{"compound": "gaseous SbH2Ph", "system": "name: dihydrido(phenyl)antimony", "method": "G0W0@ωB97X-D3(BJ)//ωB97X-D3(BJ)", "remark": "not checked against measurements", "binding energy of occupied level 14 counted down from the HOMO, degenerate levels counted once [eV]": 23.5, "binding energy of occupied level 15 counted down from the HOMO, degenerate levels counted once [eV]": 26.4}
{"compound": "hydroxylated monoclinic HfO2(-111) with terminal and bridging OH densities of 2.3 and 2.3 nm⁻² respectively", "system": "band of the symmetric C-H stretch of CH2 bonded to C and Si (one mode per cell) at the reacting site after the step O-H* + Si(nPr)Cl3 → O-Si(nPr)Cl2* + HCl, slab model with a cell area of 1.3 nm²", "method": "GGA-PBEsol", "remark": "not checked against measurements; the product may have lower forms; rough, from few k-points", "per-cell infrared absorption intensity summed over x and y in the surface plane [km/mol]": 2.8}